Computed values

Compound; Symmetry; Case; Theory; Result
rock salt lithium chloride; Fm-3m; +3% biaxial strain in the (110) plane, other dimensions held; PBEsol; "energy relative to the unstrained cell 6.657 meV/atom; mean in-plane stress, positive in tension 2.251 GPa"
3C-carborundum; -; +4.5% uniaxial strain along [111]; LDA; "energy relative to the unstrained cell 32.26 meV/atom; uniaxial stress, positive in tension 22.67 GPa"